Crystal	Case	Theory	Remark	Trap depth Ec − Et (−2/−1) [eV]	Trap level Et − Ev (−2/−1) [eV]
low-density amorphous InGaZnO₄ (mass density 4.75 g/cm³) containing an O_i defect	at a site where it rests at charge 0 as a peroxide ion, with O bonded to Ga at 1.90 Å, In at 2.28 Å, and O bonded to Zn at 2.15 Å, In at 2.25 Å, In at 2.26 Å	HSE06 hybrid DFT	a learned potential made the glass; not checked against measurements, and a related check on crystals missed; a single hole may be bound too weakly; one site in one model; includes a lasting rearrangement of the glass; a lower form of another sort isn't counted	1.87	0.74